DFT results

Crystal	Symmetry	Theory	Optical absorption per unit volume of a small spherical particle in water between 400 and 700 nm [μm²/μm³]	Optical absorption per unit volume of a small spherical particle in water between 700 and 1350 nm [μm²/μm³]
ordered NiIn0.5Ga2.5	#71	DFT-r2SCAN	12	3.1